Computed values

tetragonal Mg$_{2}$InNbN$_{4}$ [No. 121], (110) face by r2SCAN+rVV10 → specific surface energy 2.20 J m⁻²
hexagonal V$_{5}$B$_{12}$ [No. 191], (0001) face by PBEsol → specific surface energy 1.74 J m⁻²
trigonal ScMo$_{3}$ [No. 156], (01$\bar{1}$2) face by r2SCAN → specific surface energy 2.45 J m⁻²
hexagonal La$_{5}$CSb$_{3}$ [No. 193], (10$\bar{1}$0) face by r2SCAN → specific surface energy 0.76 J m⁻²
Pt<sub>6</sub>YTb [Fm-3m, cubic], (331) surface plane by r2SCAN+rVV10 → specific surface energy 2.29 J m⁻²
Ta2PtC [P63/mmc], (10-10) surface by r2SCAN → specific surface energy 2.09 J m⁻²
Cd2Sn2SbAs3 [C2], (001) surface by r2SCAN+rVV10 → specific surface energy 0.65 J m⁻²
tetragonal BaAuH [No. 129], (001) face by r2SCAN (remark: perhaps lowered by a distortion) → specific surface energy 0.37 J m⁻²